Computed values

Crystal; System; Theory; Remark; Intensity-weighted mean harmonic frequency [cm-1]
(101) surface of α-cristobalite SiO2 with 4.9 Q³ silanols/nm²; band of the antisymmetric C-H stretch of CH3 bonded to Si (6 modes per cell) at the reacting site before the step O-SiMe3* + GaMe3 → O-GaMe2* + SiMe4 (earlier: SiMe3(NMe2) binds at O-H and loses NMe2 as HNMe2), 1.6 nm² cell; rev-vdW-DF2; such values missed their lab check in r2SCAN+rVV10; 3010